1. Ge4Se3S [P-1, No. 2], interstitial tungsten, chemically ordered alloy: DD-RSH-CAM minimum W–S interatomic distance in charge state -3 2.36 angstrom